- orthorhombic germanium(II) sulfide: PET-OMat-S (machine-learned potential) (remark: doubtful: it includes the strain energy of another functional's geometry) energy of formation -0.26 eV per atom [measured: formation enthalpy = -69 kJ/mol (298 K)]
- IrPtSi2 (Pmn21), (100) surface, 5.3 Å film: LDA mean distance to the nearest neighbour 2.345 Å, distance between the film's outermost nuclei 3.408 Å, shortest distance between two atoms 2.317 Å
- Li, (11-20) film, about 8 Å thick, with Sc for the outermost Li: LDA work function 3.24 eV
- ZnZrHf (#107): PBEsol energy of formation -0.18 eV per atom